| Crystal | Space group | System | Theory | Result |
|---|---|---|---|---|
| 2H-SnS₂ | P3̄m1 | under biaxial strain of -1.2% in the (0001) plane | PET-OMat-S+D3(BJ) (machine-learned potential) | energy relative to the unstrained cell 3.459 meV/atom; mean in-plane stress, positive in tension -2.085 GPa |
| RbBiO₃ | Pm3̄m | under uniaxial strain of -1.6% in the [110] direction | PET-OMat-S (machine-learned potential) | energy relative to the unstrained cell 1.815 meV/atom; uniaxial stress, positive in tension -2.258 GPa |
| anatase (TiO₂) | - | +2.4% [001] uniaxial strain, lateral dimensions fixed | rev-vdW-DF2 | energy relative to the unstrained cell 3.583 meV/atom; uniaxial stress, positive in tension 4.072 GPa |
| GaAl₅As₆ | Pmm2 | +3% biaxial strain parallel to (001), zero out-of-plane strain | PET-OMat-S+D3(BJ) (machine-learned potential) | energy relative to the unstrained cell 19.53 meV/atom; mean in-plane stress, positive in tension 4.293 GPa |
| Sr2HfTiO6 | P4/mmm | -0.8% biaxial strain in the (001) plane | PET-MAD-S 1.6 (machine-learned potential) | energy relative to the unstrained cell 2.165 meV/atom; mean in-plane stress, positive in tension -3.342 GPa |
| Li₄CuAsF₃ | P6/mmm | under uniaxial strain of +2.25% in the [0001] direction | PET-OMat-S (machine-learned potential) | energy relative to the unstrained cell 1.684 meV/atom; uniaxial stress, positive in tension 1.775 GPa |
| Pb₇SeTe₆ | C2/m | under biaxial strain of +0.8% in the (001) plane | PET-OMat-S (machine-learned potential) | energy relative to the unstrained cell 0.735 meV/atom; mean in-plane stress, positive in tension 0.428 GPa |
| trigonal Te | P3₂21 | under uniaxial strain of +1.6% in the [112̄0] direction | LDA | energy relative to the unstrained cell 0.621 meV/atom; uniaxial stress, positive in tension 0.517 GPa |